With r2SCAN, we obtain for the (0001) surface of Ti2Os in P-3m1 a surface energy of 2.1 J/m². Calculations on La3Mg3HfTaO12 in Ia-3 with r2SCAN yield a magnetic moment of 0.0 μB per atom. Calculations on KWO3 in Pm-3m with r²SCAN+U yield a volume of 12 Å³ per atom. With r²SCAN+U, we obtain for Cs2FeO4 in Pnma (remark: the magnetic order is undecided) a largest atomic moment of 1.43 μB, a magnetisation of 0.16 T and a lead of parallel spins over the best other order of 0.0 meV per magnetic atom. Calculations on W7Sb8S14 in P3 with r²SCAN+D4 yield a formation energy of -0.6 eV per atom. Calculations on Pd9Au2Hg2InSb2 in Amm2 with r2SCAN yield a volume of 18 Å³ per atom. With r²SCAN+U, we obtain for Mg9V2O12 in C2/m (remark: the magnetic order is undecided) a largest atomic moment of 1.57 μB, a magnetisation of 0.21 T and a lead of parallel spins over the best other order of 0.0 meV per magnetic atom. Calculations on Na2ZnGeO4 in I-4 with HSE06 yield a magnetic moment of 0.0 μB per atom. Calculations on Sc3Ta3Os8Sn2 in Pm-3m with r²SCAN+rVV10 yield a magnetic moment of 0.0 μB per atom. With r2SCAN, we obtain for the (101) facet of ScNi14Si in P4/mmm (remark: on the ScNi7 side of (101), with the saddle 0.29 eV below the gas) a barrier to splitting gaseous NH3 in r2SCAN of 0.00 eV. Calculations on ZnTa2O6 in R3 with PBEsol yield a shear modulus of 63 GPa and a Young's modulus of 166 GPa. Calculations on Nb2Sb3S4 in P21/m with r²SCAN+D3 yield a formation energy of -0.8 eV per atom. With LDA, we obtain for W16Mo15Ru in Immm a formation energy of 0.0 eV per atom. With PBEsol, we obtain for Nb4O5 in I4/m a magnetic moment of 0.0 μB per atom. With r²SCAN+D4, we obtain for Si3SbAs2 in C2/m a shear modulus of 20 GPa and a Young's modulus of 48 GPa. With r2SCAN, we obtain for a neutral Zr vacancy in Zr5Pt2In4 in Pnma (Zr-rich regime) a formation energy of 1.3 eV. Calculations on the (100) facet of Sr11Ta3O18 in C2/c with RPBE yield an adsorption energy of C by RPBE of 4.70 eV. With r2SCAN, we obtain for Na2ThOs4Si4 in I4/mmm a density of 9.39 g/cm³, an energy above competing phases of 13 meV/atom, a cohesive energy of 5.88 eV/atom and a states at Fermi level of 0.15 per eV per atom. Calculations on Zn3BeSe4 in I-42m with r²SCAN+rVV10 yield a magnetic moment of 0.0 μB per atom. Calculations on In14AlSb3As12 in P1 with HSE06 yield a calculated band gap with spin-orbit coupling of 0.30 eV, a density of 5.48 g/cm³ and an energy above competing phases of 15 meV/atom. Calculations on CuAl3O6 in R3 with r2SCAN yield a bulk modulus of 241 GPa. With HSE06, as a correction to r²SCAN+rVV10, we obtain for the (01-12) surface of ZnPdF6 in R-3 an ionisation energy by HSE06 of 11.02 eV and an electron affinity by HSE06 at the most stable face of 7.09 eV. Calculations on LiThNH2 in P4/mmm with r2SCAN yield a magnetic moment of 0.0 μB per atom. Calculations on CdP2O6N2H6 in P-3 with HSE06 yield a calculated least direct gap of 6.47 eV.